Computed values

- monoclinic NaSr2AcTe2Se2 (space group No. 10), +2% uniaxial strain along [010]: r²SCAN unit cell dimension a 7.929 Å, b 4.646 Å, unit-cell edge length c 7.971 Å, D_calc 5.087 g cm⁻³, average nearest-neighbor distance 3.196 Å, shortest bond length from Se to its first coordination sphere 3.190 Å
- cubic ordered ZnS0.25Se0.75 (space group No. 215), at 2 GPa: Stillinger-Weber (force field) volume 21.5 Å³/atom
- Ba2PbSrO4 (space group Cmmm): optB88-vdW Θ_D (elastic) 322.1 K
- rhombohedral YAuOS (space group No. 166): r²SCAN density of states within about 0.2 eV of the Fermi energy 0.157 states/eV per atom
- monoclinic Na2Ga2OSe3 (space group No. 5): HSE calculated lowest direct bandgap 2.978 eV
- tetragonal Ba2Ag2SeTeF2 (space group No. 99), -1.5% biaxial strain in the (100) plane: r²SCAN+D3(BJ)-ATM calculated E_gap 1.83 eV
- CaGaN (space group P4/nmm): r²SCAN elastic stiffness c33 223.0 GPa, elastic stiffness c44 49.04 GPa, Hill-averaged Poisson ratio 0.249, speed of sound (longitudinal, polycrystalline) 5.937 km s⁻¹, v_t (polycrystal) 3.432 km s⁻¹, Θ_D (elastic) 450.5 K
- tetragonal MgZnCdBeSe4 (space group No. 82): r²SCAN lowest Γ-point phonon frequency excluding acoustic modes (imaginary reported as negative) 66.22 cm^-1